Calculated properties

SiSe4 (space group Iba2); r²SCAN+rVV10; theoretical Eg (direct) 1.78 eV